First-principles data

We ran r2SCAN on the (100) surface of Zr2TiGe2 in P4/mbm (10.4 Å film) and found that its mean nearest-neighbour (NN) spacing is 2.669 Å, its separation of the film's two opposite outermost atomic planes is 9.092 Å and its shortest nearest-neighbor distance is 2.575 Å. We ran PBEsol on the (11-20) face of MgYPt2Si2 in P-3m1 (4.2 Å thick layer) and found that its γ_surf is 1.50 J/m².